- ordered Si0.5Ge0.3Sn0.2 (space group Cm, monoclinic): optB88-vdW theoretical maximum gap around the Fermi energy 0.239 eV, theoretical energy gap between occupied and unoccupied states 0.239 eV
- K2SnSeTe (space group P-1): r²SCAN lattice parameter a 4.480 angstrom, b lattice parameter 9.202 angstrom, lattice constant c 9.788 angstrom
- SrIr2Si2 (space group I4/mmm), neutral Si-on-Ir antisite, 45-atom cell, from the pure elements: r2SCAN+SOC (remark: doubtful: it includes the strain energy of another functional's geometry) formation energy 2.87 eV
- ZrSSe (space group Pmn21), sheet, 3 layers: HSE06+D3 theoretical lowest direct bandgap 1.516 eV
- Ni3InSnSe2 (space group R-3m, rhombohedral): HSEsol DOS near E_F (about ±0.4 eV) 0.306 states/eV per atom
- Li2IrCl6 (space group R-3, rhombohedral), sheet, 1-layer: vdW-DF DOS near E_F (about ±0.2 eV) 0.781 states/eV per atom
- Sr5Pd2In (space group Fmmm, orthorhombic), La_{Sr} defect (3-fold site), 1 out of 20: PET-OMAD-S (machine-learned potential) substitution energy E_sub 0.04 eV
- AlPSe3 (space group R3, rhombohedral), sheet, 1-layer: vdW-DF3-opt2 (remark: doubtful: it includes the strain energy of another functional's geometry) ΔE_f -0.32 eV per atom
- BaTiH4 (space group R-3m, rhombohedral), (11-20) surface, 5.2 Å thick film: r²SCAN work function Φ 1.70 eV
- Ga3NP2 (space group I-4m2, tetragonal), neutral V_{P} defect, 30-site supercell, all Δμ = 0 relative to the elemental phases: HSE06 (remark: doubtful: it includes the strain energy of another functional's geometry) formation energy 2.68 eV
- Sn6SiO8 (space group I-4m2, tetragonal), Ga_{Sn} defect, 1 out of 12: r²SCAN net spin magnetic moment per cell 1 μ_B, maximum local spin moment 0.149 μ_B
- BaPtGa2 (space group R-3m, rhombohedral), (11-20) surface, 8.6 Å thick film: r²SCAN work function Φ 3.16 eV
- ordered TiTa0.5Nb0.5Al6 (space group P4/mmm, tetragonal): PET-OMat-S (machine-learned potential) ΔE_f -0.38 eV per atom
- HfWTi2O8 (space group C222, orthorhombic): HISS maximum local spin moment 0.581 μ_B
- Y4Ir2Pd (space group R-3m, rhombohedral), (10-11) surface, 12.3 Å thick film: LDA (remark: doubtful: it includes the strain energy of another functional's geometry) surface energy per unit area 1.51 J m⁻²
- FeCo7Ni2 (space group P-1, triclinic), Mn_{Co} defect (next to 9 Co, 1 Fe and 2 Ni), 1 out of 21: PBEsol DOS near E_F (about ±0.4 eV) 1.162 states/eV per atom, spin polarization ratio near the Fermi energy -44.70 %, net spin magnetic moment per cell 46.2 μ_B, maximum local spin moment 2.638 μ_B
- ordered VZn1.5Hg0.5Ga (space group Fmmm, orthorhombic): HSE06 DOS near E_F (about ±0.4 eV) 0.248 states/eV per atom, isotropic shear modulus μ (Hill approximation) 68.30 GPa, Hill-averaged Young's modulus 173.2 GPa, frequency of the highest optical mode at Γ in the computed cell 284.0 cm⁻¹, energy relative to the composition-weighted average of VZn2Ga and VHg2Ga in their P4/mmm forms 23.32 meV atom⁻¹, ν (Hill average) 0.268
- Y5Sb3 (space group P63/mcm), neutral Y vacancy (15-fold site), 32-atom cell, Sb-rich: PBEsol formation energy 0.86 eV
- IrSbAs (space group P2_1/c, monoclinic): HSE06 theoretical band-gap energy 1.29 eV [experimental value: IrSbAs (phase not stated): band gap = 0.4 eV (ceramic, thermal gap, approximate, from data up to 800 K, resistivity vs temperature)]
- SrAu3Ge (space group C2/m, monoclinic), neutral Sr_{i} defect, 30-site supercell, all Δμ = 0 relative to the elemental phases: r²SCAN formation energy 0.48 eV
- anti-ThCr2Si2-type La2BiO2: optPBE-vdW DOS near E_F (about ±0.4 eV) 0.184 states/eV per atom
- BaAuIn2Ge (space group I4mm, tetragonal), neutral V_{In} defect, 25-site supercell, all Δμ = 0 relative to the elemental phases: rev-vdW-DF2 (remark: doubtful: it includes the strain energy of another functional's geometry) formation energy 0.84 eV
- Ra2Sn (space group Fm-3m, cubic), (111) surface, 14.7 Å thick film: WC (remark: doubtful: it includes the strain energy of another functional's geometry) surface energy per unit area 0.31 J m⁻²
- Ga2S2Te (space group R-3m), sheet, 1 layer: r2SCAN+D3(BJ) ΔE_f -0.46 eV per atom
- MgWPt2 (space group P4/mmm, tetragonal), Ag_{Mg} defect, 1 out of 8: PBEsol DOS near E_F (about ±0.4 eV) 0.482 states/eV per atom
- Cd3ZnTe4 (space group Pm), Bi substituting for Cd (site 1 of 3), 1 in 12: r2SCAN+D4 (remark: doubtful) substitution energy E_sub 2.35 eV
- ordered SnPbSe0.5Te1.5 (space group Cm, monoclinic): PBEsol lattice parameter a 7.694 angstrom, b lattice parameter 4.440 angstrom, lattice constant c 14.73 angstrom, D_calc 7.464 g/cm³, average nearest-neighbour interatomic distance 3.105 angstrom, average bond length from Pb to its 6 closest atoms 3.174 angstrom
- Ta4RhCo (space group P4/mcc, tetragonal): PET-OMat-S (machine-learned potential) V/N 16.4 Å3/atom
- Y2GaTe (space group Cmcm, orthorhombic): r²SCAN V/N 26.5 Å3/atom
- Ni5Ga2Sb (space group I4/mmm, tetragonal), (100) surface, 7.5 Å thick film: r2SCAN+rVV10 work function Φ 4.69 eV
- BaMgGe (space group Pnma, orthorhombic): r²SCAN (remark: doubtful: the gap is so narrow that the bands may be inverted) CBM effective mass 0.47 mₑ
- CsCaI3 (space group Cmcm), Se substituting for I (5-fold site), 1 in 18: r2SCAN+D3(BJ) net spin magnetic moment per cell 1 μ_B, maximum local spin moment 0.714 μ_B